Computed values

Within r2SCAN, the (310) zircon-type yttrium arsenate surface (I4_1/amd) is found to have a surface formation energy of 0.88 J/m².

hexagonal Mg2InB2 (P6_3/mmc) was studied in r2SCAN, where its bulk modulus B equals 89 GPa.

Within r2SCAN+U, K14Cu12O13 (Pm-3m) is found to have a bulk modulus B of 25 GPa.

Within r2SCAN, Dy8CP6 (Fm-3m) is found to have an E_form of -1.57 eV atom⁻¹.

Within r2SCAN, Ca3(AsO4)2 (P21/c) is found to have a volume per atom of 14.1 A^3/atom.

Within r2SCAN, the (001) tetragonal Cu2HgTiSe4 surface (P-42m) (remark: may be polar) is found to have a surface formation energy of 0.51 J/m².

Within r2SCAN, the (0001) surface of Mn2Os3C (P-6m2) is found to have a surface formation energy of 3.06 J/m².

Within r2SCAN, NaCl-type platinum carbide is found to have an E_form of 1.45 eV atom⁻¹.